Sc2S3 in Immm
functional: PET-OMAD-S (machine-learned potential)
remark: without LO-TO splitting
highest zone-center phonon: 319 cm-1

CoCu2NPd in P4/mmm, no. 123
functional: r²SCAN
remark: doubtful: the run may have ended in a false, metastable or unconverged electronic or spin state; without LO-TO splitting
highest zone-center phonon: 682 cm-1

AlGaP2 in P3m1, no. 156, shear strain of +1.2% between the [1-100] and [0001] directions
functional: PBEsol
remark: without LO-TO splitting
highest zone-center phonon: 437 cm-1

MgSn5 in Cmmm, no. 65
functional: PBEsol
remark: without LO-TO splitting
highest zone-center phonon: 152 cm-1

PbSnS2 in Amm2
functional: LDA
remark: without LO-TO splitting
highest zone-center phonon: 253 cm-1

O7Si2SrZr in C2, no. 5
functional: r2SCAN+D3(BJ)
remark: without LO-TO splitting
highest zone-center phonon: 986 cm-1

zirconium monogermanide in Cmcm, no. 63, +3% biaxial strain parallel to (001), zero out-of-plane strain
functional: HSE06
remark: without LO-TO splitting
highest zone-center phonon: 238 cm-1

Cd3Se3TeZn in Cm, no. 8, pressurized to 1.5 GPa
functional: r²SCAN
remark: without LO-TO splitting
highest zone-center phonon: 203 cm-1

Cr2MoVN4 in P3m1, +2.4% biaxial strain in the (0001) plane
functional: PBEsol
remark: without LO-TO splitting
highest zone-center phonon: 622 cm-1

F5PdRb2 in P4/mmm, no. 123, under biaxial strain of +1.2% in the (100) plane
functional: r²SCAN
remark: without LO-TO splitting
highest zone-center phonon: 539 cm-1

MgSeF in C2/m
functional: PBEsol
remark: without LO-TO splitting
highest zone-center phonon: 423 cm-1

GaHPRb in P63mc, no. 186
functional: PBEsol
remark: without LO-TO splitting
highest zone-center phonon: 1665 cm-1